First-principles data

Compound & Case & Method & Remark & Fermi level above the amorphous InGa$_3$Zn$_2$O$_8$ VBM at which charge states -1 and -2 have equal formation energy [eV] & Energy from the -1/-2 transition level up to the amorphous InGa$_3$Zn$_2$O$_8$ CBM [eV] & Fermi level above the amorphous HfO$_2$ VBM at which charge states -1 and -2 have equal formation energy [eV] & Energy from the -1/-2 transition level up to the amorphous HfO$_2$ CBM [eV] \\
\hline
O_i near the a-HfO$_2$/a-InGa$_3$Zn$_2$O$_8$ interface & 0.1 Å into the amorphous HfO2 from interface 2, bonded to 1 Hf + 2 O at charge +2, bonded to 2 Hf + 1 In at charge -2 & HSE06 & one site in one model; a metastable level; not converged with the cell's size; this method missed its lab check & 1.45 & 1.41 & 1.38 & 4.17 \\